Computed values

An O atom (bonded to 3 Ga; 2.99 Å from the defect) at an O vacancy holding one H (charge +1; as H on metal; the missing O was bonded to 2 Ga and 1 Zn; nearest metals Ga at 1.7 Å, Zn at 3.0 Å, Ga at 3.0 Å, Ga at 3.2 Å and Ga at 3.5 Å) in amorphous gallium zinc oxide with an atomic Ga:Zn ratio of 2:1 was studied in LAK on r2SCAN geometries (remark: such values missed their lab check; a learned potential made the glass; includes a lasting rearrangement of the glass), where its quadrupole coupling C_Q of ¹⁷O equals 3.84 MHz.